First-principles data

| Compound | System | Method | Remark | Atomic moment of manganese by Hirshfeld analysis [Bohr magnetons] | Total spin moment M_tot [Bohr magnetons] |
|---|---|---|---|---|---|
| one Mn atom on free-standing pristine graphene sheet under 6% biaxial tension | at its final position after adsorption | r2SCAN+rVV10 | the spin state depends on the k-mesh | 5.53 | 5.02 |
| one Mn atom on free-standing monolayer 1H-MoSe2 with a vacancy of one Mo and three of its Se neighbours (cut from the upper face) | at the transition state for passing through | r2SCAN+rVV10 | the spin state depends on the k-mesh; the top is a crossing of two electronic states | 3.65 | 3 |